First-principles data

rev-vdW-DF2 run on bare Ta(110) surface, ordered monolayer of the sulfonic acid C8H18O3S (R-SO3H → RSO3* + ½ H2, R = octyl), 5.21 molecules per nm², 2 per cell (remark: this kind of calculation missed its lab check; such changes were mostly too negative) finished: change in work function on coating = -2.68 eV
r2SCAN+rVV10 on rev-vdW-DF2 geometries run on bare Rh(111) surface, ordered monolayer of the thiol C6H6S (R-SH → RS* + ½ H2, R = phenyl), 4.02 molecules per nm², 2 per cell (remark: this kind of calculation missed its lab check; such changes were mostly too negative; a ring has leant over, and binds through its carbons) finished: change in work function on coating = -1.85 eV
BEEF-vdW on rev-vdW-DF2 geometries run on clean MgO(100) surface, ordered monolayer of the phosphonic acid C6H7O3P (R-PO(OH)2 → RPO3H* + H*, R = phenyl, H* on a surface anion), 3.25 molecules per nm², 2 per cell (remark: this kind of calculation missed its lab check; such changes were mostly too negative) finished: change in work function on coating (the step in the vacuum level, with no band bending) = 0.44 eV
rev-vdW-DF2 run on clean GaN(10-10) surface, ordered monolayer of the phosphonic acid C6H6F9O3P (R-PO(OH)2 → RPO3H* + H*, R = 1H,1H,2H,2H-perfluorohexyl, H* on a surface anion), 3.04 molecules per nm², 1 per cell (remark: this kind of calculation missed its lab check; such changes were mostly too negative; protons moved, so the layer isn't quite the equation's product) finished: change in work function on coating (the step in the vacuum level, with no band bending) = 2.29 eV
rev-vdW-DF2 run on bare Al(111), ordered monolayer of the amine C18H39N (R-NH2 → RNH2*, R = octadecyl), 3.63 molecules per nm², 1 per cell (remark: this kind of calculation missed its lab check; such changes were mostly too negative; a thicker slab binds a little more weakly) finished: change in work function on coating = -2.37 eV
rev-vdW-DF2 run on bare Ag(111), ordered monolayer of the thiol C12H23F3S (R-SH → RS* + ½ H2, R = 12,12,12-trifluorododecyl), 4.63 molecules per nm², 1 per cell (remark: this kind of calculation missed its lab check; without the metal adatoms that real thiolates bind; such changes were mostly too negative) finished: change in work function on coating = 0.61 eV
r2SCAN+rVV10 on rev-vdW-DF2 geometries run on Ge(111) with every atop Ge site capped by one H atom, ordered monolayer of the alkyne C8H6 (Ge-H* + R-C≡CH → Ge-CH=CHR*, R = phenyl), 4.81 molecules per nm², 2 per cell (remark: this kind of calculation missed its lab check; such changes were mostly too negative) finished: change in work function on coating (the step in the vacuum level, with no band bending) = -1.02 eV
BEEF-vdW on rev-vdW-DF2 geometries run on bare Au(111) surface, ordered monolayer of the sulfonic acid C12H26O3S (R-SO3H → RSO3* + ½ H2, R = dodecyl), 3.43 molecules per nm², 1 per cell (remark: this kind of calculation missed its lab check; such changes were mostly too negative; without the herringbone reconstruction) finished: change in work function on coating = 0.90 eV